{"compound": "c-Si", "system": "interstitial vanadium atom, charge +1, spin 2, about D2d symmetry, nucleus: V with 10 Si at 2.47 to 2.75 Å, part of the defect and with the most spin", "method": "PBEsol on HSE06 geometries", "remark": "transition-metal guests' couplings missed their lab check; the ground state is unsure; not a gapped ground state in this method; the orbital term is left out, and may be large", "A_iso(⁵¹V) [MHz]": -40.2, "b(⁵¹V) (A∥ = a + 2b) [MHz]": -1.74}